First-principles data

crystal  symmetry  system  method  result
tetragonal Hf₄RhIn  P4/mmm  biaxial ε∥ = -2.4%, (001) plane  PET-OMAD-S (machine-learned potential)  energy relative to the unstrained cell 3.304 meV/atom; mean in-plane stress, positive in tension -1.110 GPa
6H-carborundum  P6₃mc  biaxial ε∥ = +1%, (101̄0) plane  PET-MAD-S 1.6 (machine-learned potential)  energy relative to the unstrained cell 3.208 meV/atom; mean in-plane stress, positive in tension 4.900 GPa
tetragonal Zn₄SeS₂Te  I4̄  under biaxial strain of +2% in the (100) plane, other dimensions fixed  r2SCAN meta-GGA  energy relative to the unstrained cell 7.801 meV/atom; mean in-plane stress, positive in tension 2.670 GPa
NiAuIn  Imma  +1% uniaxial strain along [010]  MACE-MPA-0 (machine-learned potential)  energy relative to the unstrained cell 0.353 meV/atom; uniaxial stress, positive in tension 0.598 GPa
rhombohedral Sn₅SSe₃Te  R3m  uniaxial strain ε = -1.5% along [0001]  r2SCAN meta-GGA  energy relative to the unstrained cell 5.065 meV/atom; uniaxial stress, positive in tension 0.799 GPa
trigonal In₂Ga₂Sb₃As  P3m1  under biaxial strain of +3% in the (0001) plane, other dimensions fixed  PET-MAD-S 1.6 (machine-learned potential)  energy relative to the unstrained cell 17.86 meV/atom; mean in-plane stress, positive in tension 2.969 GPa
BeAl2Te3Se  P1  +3% uniaxial strain along [100]  PET-MAD-S 1.6 (machine-learned potential)  energy relative to the unstrained cell 3.438 meV/atom; uniaxial stress, positive in tension 1.369 GPa
cubic Rb₃TeF  Pm3̄m  under biaxial strain of +3% in the (001) plane, other dimensions fixed  DFT-LDA  energy relative to the unstrained cell 9.442 meV/atom; mean in-plane stress, positive in tension 1.579 GPa
monoclinic MgB₂SeS₃  Cm  biaxial ε∥ = +2.25%, (100) plane  DFT (PBEsol)  energy relative to the unstrained cell 6.084 meV/atom; mean in-plane stress, positive in tension 2.429 GPa
B2 cobalt monosilicide  -  uniaxial strain ε = +1% along [001]  PET-OMat-S (machine-learned potential)  energy relative to the unstrained cell 0.096 meV/atom; uniaxial stress, positive in tension 0.190 GPa
orthorhombic GaAl₃N₄  Amm2  +2% [100] uniaxial strain, lateral dimensions fixed  DFT (PBEsol)  energy relative to the unstrained cell 5.007 meV/atom; uniaxial stress, positive in tension 7.497 GPa
monoclinic Al₄SiGe₃P₄  Cm  biaxial ε∥ = -1%, (001) plane  r2SCAN meta-GGA  energy relative to the unstrained cell 2.505 meV/atom; mean in-plane stress, positive in tension -1.918 GPa